Simulation summary

diamond cubic Si (Fd-3m), interstitial Y, charge 0, spin 3/2, about Td symmetry, nucleus: Si with 4 Si at 2.30 to 2.50 Å and 1 Y at 2.57 Å, 2.57 Å from the atom with the most spin, mean of 4 alike
functional: r²SCAN on HSE06 geometries
remark: the ground state is unsure; probably depends on the cell's size; the isotropic part lacks core polarization
isotropic HFCC of ²⁹Si: -21.8 MHz
anisotropic HF interaction constant b for ²⁹Si (defined by A∥ = a + 2b): -1.31 MHz